| compound | space group | theory | speed of sound (longitudinal, polycrystalline) [km s⁻¹] | transverse sound velocity vt of the polycrystalline aggregate [km s⁻¹] | Debye temperature derived from elastic moduli [K] | expt. |
|---|---|---|---|---|---|---|
| SnS2 | Fd-3m | PET-MAD-S 1.6 (machine-learned potential) | 4.457 | 2.578 | 297.1 | - |
| Al2In3P2As3 | Cm | PBEsol | 4.928 | 2.707 | 308.0 | - |
| rock salt PbSe | - | PBE | 3.219 | 1.833 | 194.9 | longitudinal speed of sound = 3200 m/s (300 K, ultrasonic pulse-echo), transverse speed of sound = 1750 m/s (300 K, ultrasonic pulse-echo), Debye temperature = 138 K (cubic, single crystal) |
| zinc blende InP | - | PBEsol | 4.825 | 2.606 | 294.8 | longitudinal speed of sound = 5.16 km/s, transverse speed of sound = 3.1 km/s (zincblende, 300 K), Debye temperature = 420 K (cubic, 300 K) |
| Co4Al3Ga | Im-3m | PBE | 6.774 | 3.843 | 560.7 | - |
| AuCo3 | Pm-3m | MACE-MPA-0 (machine-learned potential) | 4.883 | 2.616 | 373.0 | - |
| spinel In2ZnO4 | Fd-3m | r²SCAN | 6.018 | 3.099 | 442.9 | - |
| Cs2TeBrCl5 | I4mm | PBEsol | 2.288 | 1.299 | 135.0 | - |
| Al6As5P | Cm | PBE | 6.039 | 3.468 | 403.0 | - |
| ordered CuBr0.75Cl0.25 | P-43m | GFN1-xTB (tight binding) | 3.834 | 1.585 | 186.4 | - |
| zinc-blende CdS | F-43m | PBEsol | 4.195 | 1.896 | 218.3 | CdS (P63mc): longitudinal speed of sound = 4.5 km/s (single crystal, 300 K, piezoelectrically active mode), transverse speed of sound = 1.8 km/s (300 K), Debye temperature = 216 K (calorimetric, low-temperature limit, T = 0; Mn impurity present) |
| Al4PSb2As | Cm | PBE | 5.393 | 3.085 | 344.9 | - |
| GaAl3In2N6 | Cm | PET-OMat-S+D3(BJ) (machine-learned potential) | 7.370 | 4.122 | 593.3 | - |
| InGa2AsP2 | Cc | PET-OMat-S (machine-learned potential) | 4.996 | 2.897 | 334.1 | - |
| ordered Ba0.25Sr0.75Cl2 | Pm-3m | PBEsol | 4.098 | 2.062 | 225.3 | - |
| γ-CuBr | - | LDA | 3.662 | 1.359 | 165.7 | longitudinal speed of sound = 3.33 km/s (single crystal, low temperature, resonant Brillouin scattering), Debye temperature = 207 K (300 K) |